r2SCAN+rVV10 gives the reaction [C2H5O]* + RuCp2 → C5H5* + [C2H5O]Ru(C5H5) (RuCp2 = bis(cyclopentadienyl)ruthenium) at a full inhibitor layer of ethanol (bound by EtOH → C2H5O* + ½ H2; 5.7 per nm²), less one molecule per cell, on Ru (0001), bare (slab cell with a surface area of 1.57 nm²) (remark: not checked against measurements; the separated products may be too high) a net reaction energy with reactants and products at infinite separation of 1.42 eV. optB88-vdW//r2SCAN+rVV10 predicts that the reaction MoCp2H2 → C10H11Mo* + H* (by C-H scission; MoCp2H2 = bis(cyclopentadienyl)dihydridomolybdenum) at a full inhibitor layer of (dimethylamino)trimethylsilane (bound by SiMe3(NMe2) → SiC5H14N* + ½ H2; 2.0 per nm²) on Mo (110), bare (slab cell with a surface area of 1.54 nm²) (remark: not checked against measurements; the inhibitors move aside, over an unknown barrier) has a reaction energy before product desorption, relative to the separated reactants of -1.83 eV.